DFT results

compound  symmetry  case  measured  functional  remark  calculated smallest direct gap [eV]
Mg₂SnSiN₄  I4̄, tetragonal  -0.8% strain applied along the [001] axis  -  HSE06@PBE  -  3.534
MgCdZn₂O₄ (magnesium cadmium zinc oxide)  Cm, monoclinic  (001) in-plane biaxial strain of +2%  -  HSE06@PBE  -  2.269
PbSn₄S₅ (lead tin sulfide)  I4/mmm, tetragonal  (001) in-plane biaxial strain of +1.6%  -  HSE06  -  0.283
Bi₅SbTe₆  P3m1, trigonal  -  -  PBE+D3(BJ)  doubtful: the gap is so narrow that the bands may be crossed or inverted  0.103
Sr2GaSbO6  Fm-3m  -  -  PBE  doubtful: the gap is so narrow that the bands may be crossed or inverted  0.116
ScInAlN₃ (scandium indium aluminum nitride)  P3m1, trigonal  (0001) in-plane biaxial strain of +0.5%  -  GW (G0W0@PBE)  -  3.421
ZrSn3S8  -  sheet, -2.4% biaxial strain in its plane  -  PBE  -  1.247
BaCdPF  P4/nmm, tetragonal  -  -  PBE  -  1.155
ordered Na₀.₅Li₀.₅O  P6₃/mmc, hexagonal  -  -  HSEsol  -  4.360
ordered Sc₀.₇₅Al₀.₂₅N  P4̄3m, cubic  -1.5% strain applied along the [110] axis  -  PBEsol  -  2.451
rock-salt CsCl  Fm-3m  -  CsCl (Pm-3m): band gap = 8.3 eV  HSE06@PBE  -  6.371
BaMg₂PAs  P4mm, tetragonal  -  -  PBE  -  1.244
InGa3Al2Sb6  Cm  -  -  WC  doubtful: the gap is so narrow that the bands may be crossed or inverted  0.070
Sc3AlB2N6  Amm2  -  -  vdW-DF  -  0.708
tantalum oxytribromide  C2/m, monoclinic  -  -  HSE06  -  2.918
CaTi₂O₅ (calcium titanium oxide)  Cmcm, orthorhombic  -  -  PBE  -  2.906